MgMnTi(PO4)3 (Cc, no. 9) by PBEsol+U -> 44 component of the elastic stiffness tensor in Voigt notation 58.7 GPa, 55 component of the elastic stiffness tensor in Voigt notation 46.1 GPa, 66 component of the elastic stiffness tensor in Voigt notation 52.1 GPa, 15 component of the elastic stiffness tensor in Voigt notation 1.3 GPa, 25 component of the elastic stiffness tensor in Voigt notation 16.3 GPa, 35 component of the elastic stiffness tensor in Voigt notation 21.4 GPa
MgMn4O8 (Pc, no. 7) by r2SCAN+U and HSE06 -> 44 component of the elastic stiffness tensor in Voigt notation 76.4 GPa, 55 component of the elastic stiffness tensor in Voigt notation 77.6 GPa, 66 component of the elastic stiffness tensor in Voigt notation 39.6 GPa, 15 component of the elastic stiffness tensor in Voigt notation -5.7 GPa, 25 component of the elastic stiffness tensor in Voigt notation -0.4 GPa, 35 component of the elastic stiffness tensor in Voigt notation -1.3 GPa
Ag2ScGaSe4 (I-4, no. 82) by r2SCAN+rVV10 and r2SCAN -> 11 component of the elastic stiffness tensor in Voigt notation 65.8 GPa, 12 component of the elastic stiffness tensor in Voigt notation 52.8 GPa, 13 component of the elastic stiffness tensor in Voigt notation 53.5 GPa, 33 component of the elastic stiffness tensor in Voigt notation 69.9 GPa, 44 component of the elastic stiffness tensor in Voigt notation 12.2 GPa, 66 component of the elastic stiffness tensor in Voigt notation 16.7 GPa
Al10Si2O19 (Pm) by DFT (r2SCAN) -> 46 component of the elastic stiffness tensor in Voigt notation 6.2 GPa
SrCaCu2F8 (I-4) by r2SCAN and HSE06 -> 11 component of the elastic stiffness tensor in Voigt notation 138 GPa, 12 component of the elastic stiffness tensor in Voigt notation 90.1 GPa, 13 component of the elastic stiffness tensor in Voigt notation 54.0 GPa, 33 component of the elastic stiffness tensor in Voigt notation 72.5 GPa, 44 component of the elastic stiffness tensor in Voigt notation 25.0 GPa, 66 component of the elastic stiffness tensor in Voigt notation 51.0 GPa
Cu4MnSi2S7 (C2, no. 5) by r2SCAN and PBEsol+U -> 46 component of the elastic stiffness tensor in Voigt notation -1.2 GPa
La3Bi5O12 (I-43m, no. 217) by DFT (r2SCAN) -> 11 component of the elastic stiffness tensor in Voigt notation 112 GPa, 12 component of the elastic stiffness tensor in Voigt notation 27.5 GPa, 44 component of the elastic stiffness tensor in Voigt notation 31.3 GPa
Ag3SI (silver sulfoiodide) (R3, no. 146) by DFT (r2SCAN) -> 11 component of the elastic stiffness tensor in Voigt notation 68.6 GPa, 12 component of the elastic stiffness tensor in Voigt notation 43.6 GPa, 13 component of the elastic stiffness tensor in Voigt notation 36.6 GPa, 33 component of the elastic stiffness tensor in Voigt notation 58.9 GPa, 44 component of the elastic stiffness tensor in Voigt notation 8.5 GPa, 14 component of the elastic stiffness tensor in Voigt notation 0.6 GPa
La2CoTi3O10 (I-4m2, no. 119) by r2SCAN+U and HSE06 -> 11 component of the elastic stiffness tensor in Voigt notation 336 GPa, 12 component of the elastic stiffness tensor in Voigt notation 89.5 GPa, 13 component of the elastic stiffness tensor in Voigt notation 112 GPa, 33 component of the elastic stiffness tensor in Voigt notation 161 GPa, 44 component of the elastic stiffness tensor in Voigt notation 64.4 GPa, 66 component of the elastic stiffness tensor in Voigt notation 99.1 GPa
Zn2(BO3)(OH) (P21, no. 4) by DFT (r2SCAN) -> 11 component of the elastic stiffness tensor in Voigt notation 54.8 GPa, 12 component of the elastic stiffness tensor in Voigt notation 31.4 GPa, 13 component of the elastic stiffness tensor in Voigt notation 19.4 GPa, 22 component of the elastic stiffness tensor in Voigt notation 137 GPa, 23 component of the elastic stiffness tensor in Voigt notation 10.2 GPa, 33 component of the elastic stiffness tensor in Voigt notation 43.8 GPa
stannite-type Cu2ZnSiTe4 by r2SCAN+rVV10 and r2SCAN -> 11 component of the elastic stiffness tensor in Voigt notation 83.6 GPa, 12 component of the elastic stiffness tensor in Voigt notation 47.5 GPa, 13 component of the elastic stiffness tensor in Voigt notation 48.6 GPa, 33 component of the elastic stiffness tensor in Voigt notation 83.4 GPa, 44 component of the elastic stiffness tensor in Voigt notation 38.3 GPa, 66 component of the elastic stiffness tensor in Voigt notation 37.2 GPa
CaLaMo2O8 (I-4, no. 82) by r2SCAN+U and HSE06 -> 16 component of the elastic stiffness tensor in Voigt notation 28.5 GPa